According to r2SCAN molecular dynamics, the recoil ejection of SiF2(OH) from the surface of HF-dosed α-cristobalite SiO2(101) (3.7 nm⁻² HF on a surface with 4.9 nm⁻² F) (kick along the outward normal to the group SiF2(OH) as a whole, which has 1 Si-O bond to the surface and whose Si lies 1.03 Å below the highest atom, 1.63 nm² cell at 0 K, one trajectory after a recoil of 13.49 eV) has a force on SiF2(OH) at 10.3 fs (positive back toward the surface) of 5.35 eV/Å, a force on SiF2(OH) at 20.8 fs (positive back toward the surface) of 5.10 eV/Å, a force on SiF2(OH) at 32.06 fs (positive back toward the surface) of 4.93 eV/Å, a force on SiF2(OH) at 46.43 fs (positive back toward the surface) of 4.52 eV/Å, a force on SiF2(OH) at 65.93 fs (positive back toward the surface) of 2.76 eV/Å and a force on SiF2(OH) at 91.43 fs (positive back toward the surface) of 1.25 eV/Å.